DFT results

DFT (r2SCAN) run on low-density amorphous InGaZnO4 (5.53 g/cm³), O atom (bonded to 4 In; 2.71 Å from the defect) at an O vacancy holding one H (charge +1; as H on metal; the missing O was bonded to 4 In; nearest metals In at 2.2 Å, In at 2.3 Å, In at 2.5 Å, In at 2.5 Å and Ga at 3.5 Å) (remark: such values missed their lab check; a learned potential made the glass) finished: ¹⁷O QCC (C_Q) = 3.01 MHz, EFG tensor asymmetry = 0.57